r2SCAN meta-GGA run on TiIrCuAl5 (P3m1), +3% biaxial strain in the (0001) plane finished: D(E) averaged from about 0.2 eV below to about 0.2 eV above E_F = 0.519 states/eV per atom, strain energy E_s = 16.77 meV/atom, mean in-plane stress (negative in compression) = 5.580 GPa
r2SCAN meta-GGA run on W-Pd-Ag compound WPd2Ag (P4/mmm), P = 16 GPa finished: D(E) averaged from about 0.2 eV below to about 0.2 eV above E_F = 0.855 states/eV per atom, average electron speed at the Fermi level = 4.139 10⁵ m/s
r²SCAN+rVV10 run on Ti-Ag-Al compound Ti4AgAl5 (P4/mmm) finished: D(E) averaged from about 0.2 eV below to about 0.2 eV above E_F = 0.650 states/eV per atom
DFT (PBEsol) run on Al5 As1 N4 (R-3m) finished: D(E) averaged from about 0.2 eV below to about 0.2 eV above E_F = 0.103 states/eV per atom
vdW-DF run on Al3 Ir1 Sc1 Sn2 Y2 (Amm2) finished: D(E) averaged from about 0.2 eV below to about 0.2 eV above E_F = 0.277 states/eV per atom
MS2 run on strontium platinum gallium silicide (SrPtGa2Si) (I4mm), P = 10 GPa finished: D(E) averaged from about 0.2 eV below to about 0.2 eV above E_F = 0.361 states/eV per atom
DFT (PBEsol) run on rock-salt tantalum monocarbide, biaxial ε_∥ = +0.8%, (001) plane finished: D(E) averaged from about 0.2 eV below to about 0.2 eV above E_F = 0.309 states/eV per atom, average electron speed at the Fermi level = 9.661 10⁵ m/s, strain energy E_s = 3.759 meV/atom, mean in-plane stress (negative in compression) = 6.858 GPa
HSEsol+SOC run on Ni-Cu-Al compound NiCuAl2 (Cmme) finished: D(E) averaged from about 0.2 eV below to about 0.2 eV above E_F = 0.225 states/eV per atom